Within PBEsol on HSE06 geometries, the S_N-C_N associate in BN [F-43m, #216] (charge +1, spin 1/2, about Cs symmetry, nucleus: N with 4 B at 1.53 to 1.59 Å, 2.57 Å from the atom with the most spin, mean of 2 alike) (remark: the sign means little, as η is near 1) is found to have a ¹⁴N quadrupole coupling constant e²qQ/h of 0.46 MHz.

a Si vacancy near the interface of SiO2 on 4H-SiC(11-20) (6.8 Å into the 4H-SiC from interface 1, at a site bonded to 4 C) was studied in HSE (remark: one site in one model; the defect moves or rebonds away from this site; this method missed its lab check), where its (+1/0) charge transition level above the VBM of amorphous SiO2 equals 4.50 eV, its (+1/0) charge transition level below the CBM of amorphous SiO2 equals 2.97 eV, its Fermi level above the 4H-SiC VBM at which charge states 0 and -1 have equal formation energy equals 2.14 eV, its (0/-1) level below E_C of 4H-SiC equals 0.99 eV, its (0/-1) charge transition level above the VBM of amorphous SiO2 equals 4.52 eV and its (0/-1) charge transition level below the CBM of amorphous SiO2 equals 2.95 eV.

Within ωB97X-D3(BJ), the gas-phase oxidative addition TaHCp2 + HI → TaH2Cp2I is found to have a product I-H distance for the bond that was broken of 2.68 Å, a product Mayer bond order for the broken iodine–hydrogen bond of 0.00, an interatomic distance R(Ta-I) of the newly created bond in the product of 2.84 Å, a BO_Mayer(Ta–I) of the new bond in the product of 0.88, an interatomic distance R(Ta-H) of the newly created bond in the product of 1.74 Å and a BO_Mayer(Ta–H) of the new bond in the product of 0.86.

polar orthorhombic (Pca21) ZrO2 with Zn on 3.12% of the cation sites and compensating vacancies on 1.56% of the O sites ((111) epitaxial film, biaxial strain of -2%, alloy modelled by one Zr31ZnO63 SQS, spatially uniform switching via a tetragonal structure) was studied in HSE06 on r2SCAN+rVV10 geometries, where its calculated electronic band gap (at the transition state) equals 5.15 eV.